Calculated properties

When an unsupported 8-cation-layer Hf$_{0.5}$Zr$_{0.5}$O$_2$ (112) slab cleaved from the tetragonal P42/nmc phase (indexed using lattice parameters 3.6, 3.6 and 5.2 Å, Hf planes alternating with Zr planes, 1 O-to-NH exchange(s) per 37 Å² on each of the two surfaces) is calculated with r²SCAN+rVV10 (remark: not checked against measurements; it may have no barrier to the lower form; sensitive to the arrangement of H; only metastable), the mean Bader charge of the cations in cation layer 7 from the higher-vacuum-level face is 2.61 e and the mean Bader charge of the cations in cation layer 8 from the higher-vacuum-level face is 2.58 e.